DFT results

SnHf3C4 [Pm, No. 6]
functional: r2SCAN meta-GGA
mean distance from the Hf site to its first shell of neighbours: 2.202 Å

Hg2Cd3S3Te2 [I-4m2, No. 119]
functional: HSE06 hybrid DFT
remark: doubtful: it includes the strain energy of another functional's geometry
energy of formation: -0.47 eV per atom

Co3MoW2 [Pmm2, No. 25], -1.2% biaxial strain in the (010) plane
functional: PET-OMat-S (machine-learned potential)
energy relative to the unstrained cell: 2.703 meV/atom
mean in-plane stress, positive in tension: -2.761 GPa

Cu3Zr5 [P4/mmm, No. 123], +1.5% biaxial strain in the (001) plane
functional: DFT (PBEsol)
calculated band gap: 0.00 eV

PdSrH6 [R-3m, No. 166]
functional: r2SCAN meta-GGA
mean electron mass: 0.37 electron masses

La4Al2O [I4/mmm]
functional: HSE06 hybrid DFT
bulk modulus: 56 GPa

ZrRu3Ge2Si2 [Pm]
functional: MACE-MPA-0 (machine-learned potential)
energy of formation: -0.39 eV per atom

rock-salt GaAs
functional: HSE06 hybrid DFT
bulk modulus: 84 GPa
expt.: GaAs (zincblende, F-43m): bulk modulus = 77 GPa

PtIrMnMg [F-43m, No. 216]
functional: r²SCAN+rVV10
remark: not the ground state
energy of formation: -0.54 eV per atom

Ga2ZnLu9 [Cmmm, No. 65]
functional: WC
remark: doubtful: it includes the strain energy of another functional's geometry
energy of formation: -0.24 eV per atom

KCsTeSe [P3m1, No. 156]
functional: DFT (PBEsol)
calculated band gap: 0.45 eV

RbVN2 [Fd-3m]
functional: HSE06 hybrid DFT
calculated smallest direct gap: 1.303 eV
shear modulus (Hill average): 44.28 GPa
Young's modulus (Hill average): 118.2 GPa
elastic constant C11: 156.5 GPa
elastic constant C12: 101.0 GPa
elastic constant C44: 60.50 GPa